Q: What does harmonic transition-state theory on r2SCAN+rVV10//rev-vdW-DF2 give for the reaction Cu(hfac)(cod)* → Cu(cyclo[CCH2CH2CHCHCH2CH2CH])(hfac)* + H* on Al-terminated θ-CuAl2(001) precovered with 3.8 CH3 per nm² (1.83 nm² cell, cod: 1,5-cyclooctadiene, hfac: hexafluoroacetylacetonate) (remark: the same calculation in rev-vdW-DF2 missed its lab check on clean surfaces' barriers; the surface itself rearranges; the search may have missed a lower arrangement of the layer; the barrier may be too low, as DFT didn't follow the whole path; may be too fast, as any rise to the separated fragments isn't counted)?
A: The log10(reaction probability per collision from the gas) at 300 °C, site blocking by the layer ignored is 0.0.

Q: What does HSE06 give for indium hopping between interstitial positions in wurtzite BeO (space group P63mc) (path: the lowest for long-range travel, charge +1) (remark: a rival form or path lies close; not checked against measurements)?
A: The ΔP_min, lowest principal value of the transition-state elastic dipole tensor less the orientational average of the ground-state one (P > 0 for expansion) is -3.0 eV, the ΔP_2 (ΔP_1 ≤ ΔP_2 ≤ ΔP_3), principal values of the saddle-point elastic dipole minus the orientation-averaged ground-state dipole, positive = expansive is 2.2 eV and the largest principal value of the saddle-point elastic dipole tensor relative to the orientationally averaged ground-state dipole tensor (positive for lattice expansion) is 18.1 eV.

Q: What does r2SCAN+rVV10 give for an unsupported (101) nanosheet comprising 8 cationic layers of orthorhombic Pca21-Hf0.5Zr0.5O2 (polar axis c, Hf and Zr in alternate planes, with 1 HF taken up on each face per 37 Å² cell) (remark: not checked against measurements; only metastable; rough)?
A: The E(triplet) − E(singlet) is 4.7 eV.

Task: estimate the LAK on r2SCAN geometries result for an O atom (bonded to 2 Ga and 1 Zn at 1.80 to 1.96 Å) in amorphous 2:3:1 indium-gallium-zinc oxide (defect-free, quenched sample 7) (remark: such values missed their lab check; a learned potential made the glass).
Answer: ¹⁷O quadrupolar coupling constant C_Q 4.69 MHz

Q: What does r2SCAN+rVV10 give for the band of the Ge-H stretch of GeH bonded to three Ge (2 modes per cell) at the reacting site after the step SiH4(g) → SiH3* + H* (at two bonded surface atoms (bare Ge and bare Ge)) on otherwise H-terminated Ge(110) (1.4 nm² cell) (remark: not checked against measurements; the product may have lower forms)?
A: The infrared intensity I_⊥ (per cell, field perpendicular to the surface plane) is 25 km/mol.

Task: estimate the RPBE//r2SCAN+rVV10 result for the reaction SiH2Cl2(g) → SiHCl2* + H* (dissociative adsorption; SiHCl2 goes to the B atom and H to the Ge atom) at the two atoms of one dimer (bare Ge and bare B) on clean Ge(001)-2x1 (2.56 nm² cell) (remark: r2SCAN+rVV10 missed its lab check on barriers; a higher saddle may lie on the way; one fragment hasn't reached its own site; the saddle covers only a later part of the step).
Answer: activation barrier relative to the start of the reaction pathway 0.45 eV and energy of the transition state above the separated reactants 0.36 eV

Q: What does r2SCAN give for an In atom (bonded to 5 O; 2.57 Å from the defect) at an O vacancy holding two H (charge +2; as one H on metal and a hydroxyl; the missing O was bonded to 3 In and 1 Zn; nearest metals Zn at 1.9 Å, In at 2.1 Å, In at 2.2 Å, Ga at 3.7 Å and In at 3.8 Å) in amorphous 2:1:2 indium-gallium-zinc oxide (remark: not checked against measurements; a learned potential made the glass; without the cell's charged background, about 0.2 eV higher per unit of positive charge; with the core hole its sign may differ)?
A: The initial-state indium 1s core-electron binding energy minus its mean value in the film without defects is 0.40 eV and the initial-state contribution to the In 1s binding energy shift, referenced to the same atom with no defect present is 0.39 eV.

Q: What does transition-state theory with Eckart tunneling on CCSD(T)//ωB97X-D3(BJ) give for the gas-phase conversion of Ta(CH3)3Cl2 to Ta(CH3O)(CH3)3Cl via protonolysis by CH3OH with release of HCl (remark: the same calculation in ωB97M-V missed its lab check on rates; its basis overbinds saddles with such heavy atoms, so the barrier is probably too low)?
A: The log₁₀ of the second-order rate constant (cm³ molecule⁻¹ s⁻¹) in the infinite-pressure limit at 100 °C is -16.9, the log₁₀ of the second-order rate constant (cm³ molecule⁻¹ s⁻¹) in the infinite-pressure limit at 200 °C is -16.3, the log₁₀ of the second-order rate constant (cm³ molecule⁻¹ s⁻¹) in the infinite-pressure limit at 300 °C is -15.8 and the log₁₀ of the second-order rate constant (cm³ molecule⁻¹ s⁻¹) in the infinite-pressure limit at 400 °C is -15.4.

Q: What does PBEsol on HSE06 geometries give for a Ta_{Al} center in α-Al2O3 (space group R-3c) (charge 0, spin 1, about C3 symmetry, nucleus: Al with 6 O at 1.84 to 2.00 Å, 3.5 Å from the atom with the most spin, mean of 3 alike) (remark: the isotropic part lacks core polarization)?
A: The a_iso(²⁷Al) is 12.4 MHz and the b(²⁷Al) = (A_∥ − A_iso)/2 is 0.81 MHz.

Q: What does PBEsol ΔSCF on r2SCAN+rVV10 geometries give for a C atom (bonded to 3 H and Si; one of 6 alike) of intact adsorbed SiMe3(NHSiMe3) on amorphous HfO2 with 6.7 F per nm² (coverage 0.84 per nm²) (remark: not checked against measurements; one small patch, and a learned potential made the glass; the surface is metastable, as it has a lower form)?
A: The core-level C 1s binding-energy shift (relative to C bonded to 3 H and Si in gaseous SiMe3(NHSiMe3)) is 0.20 eV.

Task: estimate the r2SCAN+rVV10 result for Sb2Te3 (space group R-3m) (tetradymite structure, in tension along [0001], other stresses relaxed).
Answer: separation of the antimony–tellurium neighbours most extended by the load at 10% applied tensile strain 3.182 Å, separation of the antimony–tellurium neighbours most extended by the load at 12.5% applied tensile strain 3.183 Å and separation of the antimony–tellurium neighbours most extended by the load at 15% applied tensile strain 3.182 Å

Q: What does r2SCAN+rVV10 on rev-vdW-DF2 geometries give for an ordered monolayer of the alkyne C12H5F17 (R-C≡CH → RCC* + ½ H2, R = 1H,1H,2H,2H-perfluorodecyl) on bare Ru(0001) surface (3.17 molecules per nm², 2 per cell) (remark: this kind of calculation missed its lab check; such changes were mostly too negative)?
A: The ΔWF upon coating is 0.33 eV.

Q: What does r2SCAN+rVV10//rev-vdW-DF2 give for the conversion of adsorbed CH3CH and adsorbed oxygen into adsorbed CH2CH and adsorbed OH on Rh(100) (remark: the same calculation in rev-vdW-DF2 missed its lab check; a lower path, on which other bonds change too, may exist)?
A: The barrier height from the separately adsorbed reactants is 1.25 eV.

Q: What does r2SCAN+rVV10 on rescaled r2SCAN geometries give for a Br_{i} center in TaN (space group P-62m) (most stable site, Br takes a site of N and pushes that atom out, Br next to 5 Ta and 4 N, host N displaced off the lattice sites, Br taken from Br2 gas) (remark: not checked against measurements; the small cell strains the interstitial, raising its energy)?
A: The energy of solution ΔE_sol (ZPE not included) is 8.93 eV and the heat of solution with the ZPE correction calculated in r2SCAN is 8.97 eV.

Q: What does PBE0-D3(BJ) on r2SCAN+rVV10 geometries give for the reaction Te-O + H2O → Te-OH + H-O of one molecule with one Te-O bond in TeO2 glass (at one 2.02 Å bond picked as typical, with the attacked Te bonded to 4 O, and the leaving O to 2 Te at an angle of 119° to the bond) (remark: barely checked against measurements; a learned potential made the glass; probably about 0.2 eV too low, to judge by coupled cluster on molecules; the attacked bond doesn't fully break)?
A: The barrier height ΔE‡ relative to the infinitely separated molecule and glass is 0.95 eV and the activation barrier ΔE‡ referenced to the molecule's most stable precursor state at the bond is 0.90 eV.

Task: estimate the r2SCAN ΔSCF on r2SCAN+rVV10 geometries result for a surface Pd atom (bonded to 9 Pd, and to C of the adsorbate; level with the adsorbate-free surface's top heavy atom; Pd-Pd 2.76 to 2.79 Å, Pd-adsorbate C 2.22 Å) beside intact adsorbed Ru(EtCp)2 on clean Pd(111) surface (coverage 0.95 per nm²) (remark: its lab check passed, but had no case like this; partly dissociated, with a bond stretched by over 18%).
Answer: Pd 3d5/2 core-level binding energy relative to E_F (calibrated against one experimental peak) 335.32 eV, XPS chemical shift of Pd 3d5/2 from the substrate component 0.23 eV, initial-state Pd 3d5/2 chemical shift referenced to the substrate signal -0.12 eV and Pd 3d5/2 core-level shift from the substrate line (final-state part only) 0.35 eV